Computed values

[GFN1-xTB (tight binding)] orthorhombic MoW2NbS8 (space group Pmm2), neutral native Nb interstitial (Nb_i), calculated in a cell of 24 atoms (remark: doubtful: the cells may differ in a second way, such as a distortion that only some of them made, so their differences needn't come from the stated change): near-Fermi-level density of states (DOS, window half-width ≈ 0.4 eV) = 0.384 states/eV per atom